Computed values

According to harmonic transition-state theory on optB88-vdW//rev-vdW-DF2, CH$_{3}$I_ad → CH$_{3}$_ad + I_ad on TiSi$_{2}$(021) (C49 phase, Si termination, axes b > c > a) (remark: the same calculation in rev-vdW-DF2 missed its lab check on barriers) has a lg(k$_{fwd}$/s⁻¹) at 200 °C of 7.3, a lg(k$_{fwd}$/s⁻¹) at 300 °C of 8.3, a lg(k$_{fwd}$/s⁻¹) at 400 °C of 9.0, a base-10 logarithm of the per-site reverse rate constant in s⁻¹ at 300 °C and unit coverages of -8.4 and a log10 of the reaction probability per incident gas molecule at 300 °C of -2.5.

According to harmonic transition-state theory on RPBE//rev-vdW-DF2, the reaction MoF2* → MoF* + F* on Mo(321) has a lg(k$_{fwd}$/s⁻¹) at 200 °C of 13.0, a lg(k$_{fwd}$/s⁻¹) at 300 °C of 13.1, a lg(k$_{fwd}$/s⁻¹) at 400 °C of 13.1 and a base-10 logarithm of the per-site reverse rate constant in s⁻¹ at 300 °C and unit coverages of 4.8.

According to harmonic transition-state theory on rev-vdW-DF2, the reaction between surface-bound IrCl(CO)$_{3}$ and Al that leaves Ir(CO)$_{3}$ and AlCl adsorbed on an IrAl(110) surface terminated by both aluminum and iridium (remark: this method missed its lab check on barriers; only an estimate, as no saddle converged) has a log10 of the forward rate constant in s⁻¹ at 200 °C, per site at unit coverages of 13.0, a log10 of the forward rate constant in s⁻¹ at 300 °C, per site at unit coverages of 13.1, a log10 of the forward rate constant in s⁻¹ at 400 °C, per site at unit coverages of 13.1 and a base-10 logarithm of the per-site reverse rate constant in s⁻¹ at 300 °C and unit coverages of -2.2.

According to harmonic transition-state theory on optB88-vdW//rev-vdW-DF2, the splitting of AlH$_{2}$(CH$_{3}$)* into AlH$_{2}$* and CH$_{3}$* on the Al$_{3}$Ti(110) surface with aluminum as the outermost layer (remark: the same calculation in rev-vdW-DF2 missed its lab check on barriers) has a lg(k$_{fwd}$/s⁻¹) at 200 °C of 6.9, a lg(k$_{fwd}$/s⁻¹) at 300 °C of 7.9, a lg(k$_{fwd}$/s⁻¹) at 400 °C of 8.7, a base-10 logarithm of the per-site reverse rate constant in s⁻¹ at 300 °C and unit coverages of 11.5 and a log10 of the reaction probability per incident gas molecule at 300 °C of 0.0.

At the harmonic transition-state theory on rev-vdW-DF2 level, NO* → N* + O* on Si-terminated CoSi$_{2}$(111) (remark: this method missed its lab check on barriers) shows a lg(k$_{fwd}$/s⁻¹) at 200 °C of 8.0, a lg(k$_{fwd}$/s⁻¹) at 300 °C of 8.9 and a lg(k$_{fwd}$/s⁻¹) at 400 °C of 9.5.

At the harmonic transition-state theory on RPBE//rev-vdW-DF2 level, the surface step Rh(CH$_{2}$CHCHCH$_{2}$)* + O* → Rh* + CH$_{2}$CHCHCH$_{2}$O* on a Rh(111) surface (remark: the saddle is only one stage's, and another may be higher; DFT didn't follow the whole path) shows a log10 of the forward rate constant in s⁻¹ at 200 °C, per site at unit coverages of -6.3, a log10 of the forward rate constant in s⁻¹ at 300 °C, per site at unit coverages of -3.1, a log10 of the forward rate constant in s⁻¹ at 400 °C, per site at unit coverages of -0.8 and a base-10 logarithm of the per-site reverse rate constant in s⁻¹ at 300 °C and unit coverages of 5.7.

According to harmonic transition-state theory on optB88-vdW//rev-vdW-DF2, CH$_{2}$CH$_{2}$OH* dissociation to CH$_{2}$CHOH* + H* at the (111) surface of iridium (remark: the same calculation in rev-vdW-DF2 missed its lab check on barriers) has a lg(k$_{fwd}$/s⁻¹) at 200 °C of 8.4, a lg(k$_{fwd}$/s⁻¹) at 300 °C of 9.4, a lg(k$_{fwd}$/s⁻¹) at 400 °C of 10.0 and a base-10 logarithm of the per-site reverse rate constant in s⁻¹ at 300 °C and unit coverages of 7.1.

According to harmonic transition-state theory on r²SCAN+rVV10//rev-vdW-DF2, the reaction SiCl3* → SiCl2* + Cl* on Ru/Si-terminated CsCl-type RuSi(110) (remark: the same calculation in rev-vdW-DF2 missed its lab check on barriers; the saddle is mainly another motion than the bond's breaking) has a lg(k$_{fwd}$/s⁻¹) at 200 °C of 3.7, a lg(k$_{fwd}$/s⁻¹) at 300 °C of 5.3, a lg(k$_{fwd}$/s⁻¹) at 400 °C of 6.5 and a base-10 logarithm of the per-site reverse rate constant in s⁻¹ at 300 °C and unit coverages of 8.7.

According to harmonic transition-state theory on r²SCAN+rVV10//rev-vdW-DF2, Cl atom transfer from adsorbed NbCl$_{5}$ to the Si-terminated NbSi$_{2}$(10-12) surface, leaving NbCl$_{4}$* (remark: the same calculation in rev-vdW-DF2 missed its lab check on barriers; the surface itself rearranges; it probably has a faster way to split) has a lg(k$_{fwd}$/s⁻¹) at 200 °C of 12.4, a lg(k$_{fwd}$/s⁻¹) at 300 °C of 12.5, a lg(k$_{fwd}$/s⁻¹) at 400 °C of 12.6, a base-10 logarithm of the per-site reverse rate constant in s⁻¹ at 300 °C and unit coverages of 5.5 and a log10 of the reaction probability per incident gas molecule at 300 °C of 0.0.

According to harmonic transition-state theory on r²SCAN+rVV10//rev-vdW-DF2, the reaction CoF* → Co* + F* on Co/Si-terminated CoSi(100) (remark: the same calculation in rev-vdW-DF2 missed its lab check on barriers; the energy of spin polarization is rev-vdW-DF2's; the saddle has no imaginary mode on a rigid slab; the slab's lower magnetic state isn't used) has a lg(k$_{fwd}$/s⁻¹) at 200 °C of 5.3, a lg(k$_{fwd}$/s⁻¹) at 300 °C of 6.6, a lg(k$_{fwd}$/s⁻¹) at 400 °C of 7.6 and a base-10 logarithm of the per-site reverse rate constant in s⁻¹ at 300 °C and unit coverages of 7.4.

According to harmonic transition-state theory on r²SCAN+rVV10//rev-vdW-DF2, the reaction cyclo[CCHCH(O)CH2CH2CH]* + O* → cyclo[CCCH2CH2CH(O)CH]* + OH* on W(110) (remark: the same calculation in rev-vdW-DF2 missed its lab check on barriers) has a log10 of the forward rate constant in s⁻¹ at 200 °C, per site at unit coverages of 1.8, a log10 of the forward rate constant in s⁻¹ at 300 °C, per site at unit coverages of 3.9, a log10 of the forward rate constant in s⁻¹ at 400 °C, per site at unit coverages of 5.3 and a base-10 logarithm of the per-site reverse rate constant in s⁻¹ at 300 °C and unit coverages of 6.7.

At the harmonic transition-state theory on r²SCAN+rVV10//rev-vdW-DF2 level, the reaction CHCHCHCO* → CCHCHCO* + H* on Ru(0001) (remark: the same calculation in rev-vdW-DF2 missed its lab check on barriers) shows a lg(k$_{fwd}$/s⁻¹) at 200 °C of 11.4, a lg(k$_{fwd}$/s⁻¹) at 300 °C of 11.7, a lg(k$_{fwd}$/s⁻¹) at 400 °C of 12.0 and a base-10 logarithm of the per-site reverse rate constant in s⁻¹ at 300 °C and unit coverages of 7.4.

According to harmonic transition-state theory on r²SCAN+rVV10//rev-vdW-DF2, the dissociation of CH$_{3}$CH$_{2}$CH$_{2}$CH* into CH$_{3}$CH$_{2}$CH$_{2}$C* and H* on the Si-terminated TiSi(210) surface (lattice parameters b < c < a) (remark: the same calculation in rev-vdW-DF2 missed its lab check on barriers) has a lg(k$_{fwd}$/s⁻¹) at 200 °C of 3.9, a lg(k$_{fwd}$/s⁻¹) at 300 °C of 5.6, a lg(k$_{fwd}$/s⁻¹) at 400 °C of 6.7 and a base-10 logarithm of the per-site reverse rate constant in s⁻¹ at 300 °C and unit coverages of 8.2.

According to harmonic transition-state theory on r²SCAN+rVV10//rev-vdW-DF2, dissociation of adsorbed CNH$_{2}$ into adsorbed NH$_{2}$ and adsorbed C on the Si-terminated (112) surface of tetragonal WSi$_{2}$ (remark: the same calculation in rev-vdW-DF2 missed its lab check on barriers; the surface itself rearranges) has a lg(k$_{fwd}$/s⁻¹) at 200 °C of 2.2, a lg(k$_{fwd}$/s⁻¹) at 300 °C of 4.0, a lg(k$_{fwd}$/s⁻¹) at 400 °C of 5.3 and a base-10 logarithm of the per-site reverse rate constant in s⁻¹ at 300 °C and unit coverages of -1.8.

According to harmonic transition-state theory on RPBE//rev-vdW-DF2, H atom transfer from adsorbed (CH$_{3}$)$_{3}$CNH$_{2}$ to the Si-terminated Mo$_{3}$Si(110) surface, leaving (CH$_{3}$)$_{3}$CNH* has a lg(k$_{fwd}$/s⁻¹) at 200 °C of 1.3, a lg(k$_{fwd}$/s⁻¹) at 300 °C of 3.4, a lg(k$_{fwd}$/s⁻¹) at 400 °C of 5.0, a base-10 logarithm of the per-site reverse rate constant in s⁻¹ at 300 °C and unit coverages of 4.8 and a log10 of the reaction probability per incident gas molecule at 300 °C of -12.4.

At the harmonic transition-state theory on optB88-vdW//rev-vdW-DF2 level, SiH$_{3}$OCH(CH$_{2}$N(CH$_{3}$)$_{2}$)(CH$_{3}$)* → dmap* + SiH$_{3}$* on Ni(111) (dmap: 1-dimethylamino-2-propoxide) (remark: the same calculation in rev-vdW-DF2 missed its lab check on barriers; the path may rise further; it probably has a faster way to split; only an estimate, as no saddle converged; further bonds break past the saddle) shows a lg(k$_{fwd}$/s⁻¹) at 200 °C of 9.9, a lg(k$_{fwd}$/s⁻¹) at 300 °C of 10.3, a lg(k$_{fwd}$/s⁻¹) at 400 °C of 10.6, a base-10 logarithm of the per-site reverse rate constant in s⁻¹ at 300 °C and unit coverages of 0.6 and a log10 of the reaction probability per incident gas molecule at 300 °C of 0.0.

At the harmonic transition-state theory on RPBE//rev-vdW-DF2 level, the reaction AlH(CH3)Br* → AlHBr* + CH3* on Al-terminated γ-TiAl(110) shows a lg(k$_{fwd}$/s⁻¹) at 200 °C of 7.9, a lg(k$_{fwd}$/s⁻¹) at 300 °C of 8.7, a lg(k$_{fwd}$/s⁻¹) at 400 °C of 9.2, a base-10 logarithm of the per-site reverse rate constant in s⁻¹ at 300 °C and unit coverages of 10.6 and a log10 of the reaction probability per incident gas molecule at 300 °C of 0.0.

According to harmonic transition-state theory on rev-vdW-DF2, the reaction MoO(NH2)* → MoO(NH)* + H* on Mo/N-terminated β-Mo2N(001) (remark: this method missed its lab check on barriers; the program warned about an electronic state) has a lg(k$_{fwd}$/s⁻¹) at 200 °C of 2.6, a lg(k$_{fwd}$/s⁻¹) at 300 °C of 4.5, a lg(k$_{fwd}$/s⁻¹) at 400 °C of 5.8 and a base-10 logarithm of the per-site reverse rate constant in s⁻¹ at 300 °C and unit coverages of 2.5.

At the harmonic transition-state theory on optB88-vdW//rev-vdW-DF2 level, the loss of one F atom from adsorbed TiHF to the N/Ti-terminated TiN(100) surface, leaving TiH* and F* (remark: the same calculation in rev-vdW-DF2 missed its lab check on barriers) shows a lg(k$_{fwd}$/s⁻¹) at 200 °C of -4.9, a lg(k$_{fwd}$/s⁻¹) at 300 °C of -1.8, a lg(k$_{fwd}$/s⁻¹) at 400 °C of 0.3 and a base-10 logarithm of the per-site reverse rate constant in s⁻¹ at 300 °C and unit coverages of 10.6.

At the harmonic transition-state theory on optB88-vdW//rev-vdW-DF2 level, the surface reaction NH$_{3}$* + Br* → NH$_{2}$* + HBr* on the Al-terminated Al$_{3}$Ta(110) surface (remark: the same calculation in rev-vdW-DF2 missed its lab check on barriers; a lower minimum lies just before the saddle) shows a log10 of the forward rate constant in s⁻¹ at 200 °C, per site at unit coverages of -1.6, a log10 of the forward rate constant in s⁻¹ at 300 °C, per site at unit coverages of 0.7 and a log10 of the forward rate constant in s⁻¹ at 400 °C, per site at unit coverages of 2.4.

At the harmonic transition-state theory on optB88-vdW//rev-vdW-DF2 level, the reaction SiCH3* + H* → CH4* + Si* on Si-terminated tetragonal MoSi2(112) precovered with 14.5 O per nm² (1.24 nm² cell) (remark: the same calculation in rev-vdW-DF2 missed its lab check on clean surfaces' barriers; the surface itself rearranges; the layer rearranges into a higher form than its reference, and a lower one may exist; the layer has a lower arrangement that the search missed; may include a further rebuilding of the surface; a lower minimum lies just before the saddle) shows a log10 of the forward rate constant in s⁻¹ at 200 °C, per site at unit coverages of -7.8, a log10 of the forward rate constant in s⁻¹ at 300 °C, per site at unit coverages of -4.0 and a log10 of the forward rate constant in s⁻¹ at 400 °C, per site at unit coverages of -1.4.

According to harmonic transition-state theory on rev-vdW-DF2, the reaction Al(iPr-amd)Cl2* → Al(iPr-amd)Cl* + Cl* on Al-terminated θ-CuAl2(001) (iPr-amd: N,N'-diisopropylacetamidinate) (remark: this method missed its lab check on barriers) has a lg(k$_{fwd}$/s⁻¹) at 200 °C of 10.0, a lg(k$_{fwd}$/s⁻¹) at 300 °C of 10.6, a lg(k$_{fwd}$/s⁻¹) at 400 °C of 11.0, a base-10 logarithm of the per-site reverse rate constant in s⁻¹ at 300 °C and unit coverages of 7.5 and a log10 of the reaction probability per incident gas molecule at 300 °C of -0.4.

According to harmonic transition-state theory on RPBE//rev-vdW-DF2, hfac ligand loss on Cu(111) (CuO(hfac)* → CuO* + hfac*) (hfac: hexafluoroacetylacetonate) has a lg(k$_{fwd}$/s⁻¹) at 200 °C of 1.5, a lg(k$_{fwd}$/s⁻¹) at 300 °C of 3.5, a lg(k$_{fwd}$/s⁻¹) at 400 °C of 4.9 and a base-10 logarithm of the per-site reverse rate constant in s⁻¹ at 300 °C and unit coverages of 12.6.

At the harmonic transition-state theory on RPBE//rev-vdW-DF2 level, Al–acac bond scission (Al(acac)Cl2* → AlCl2* + acac*) over Al/Rh-terminated RhAl(110) (acac: acetylacetonate) (remark: DFT didn't follow the whole path; the reactant is unbound in this method, so this means little) shows a lg(k$_{fwd}$/s⁻¹) at 200 °C of 7.3, a lg(k$_{fwd}$/s⁻¹) at 300 °C of 8.9 and a lg(k$_{fwd}$/s⁻¹) at 400 °C of 9.9.